Calculated properties

crystal  space group  system  functional  remark  result
Y2SbTe(11-20)  R-3m, No. 166  thickness t = 8.6 Å  HSE06  -  D(E) averaged from about 0.2 eV below to about 0.2 eV above EF 0.430 states/eV per atom
LiBa5Nb4O15  R-3m  F substituting for O (site 1 of 3), 1 in 15  r²SCAN  -  D(E) averaged from about 0.4 eV below to about 0.4 eV above EF 0.203 states/eV per atom
KNaTiF6  P312, No. 149  neutral O_{i}, 27 atoms per supercell  HSE06  -  theoretical maximum bandgap in the neighbourhood of the Fermi energy 5.195 eV; theoretical energy separation between the highest filled and lowest empty states 5.195 eV
Y3Cu4Zn2(010)  C2/m, No. 12  thickness t = 4.3 Å  PBEsol  -  D(E) averaged from about 0.2 eV below to about 0.2 eV above EF 0.694 states/eV per atom
Mg3IrAu2  P4/mmm  In substituting for Mg (next to 4 Au, 4 Ir and 6 Mg), 1 in 12  BEEF-vdW  doubtful: the k-mesh, or the interpolation on it, may be too coarse  D(E) averaged from about 0.4 eV below to about 0.4 eV above EF 0.284 states/eV per atom
La2CrO6(001)  C2/c, No. 15  thickness t = 16.0 Å  HISS+SOC  doubtful: it includes the strain energy of another functional's geometry  surface energy γ 0.7 J/m^2
ordered PbSe0.5Te0.5  Pmmn, No. 59  neutral Te_{Se}, 32-atom cell, chemical potentials of the pure elements  vdW-DF3-opt1  doubtful: it includes the strain energy of another functional's geometry  E_f 0.3 eV
BaCu2InS4  I-42m  Al substituting for In, 1 in 4  rev-vdW-DF2  -  D(E) averaged from about 0.4 eV below to about 0.4 eV above EF 0.368 states/eV per atom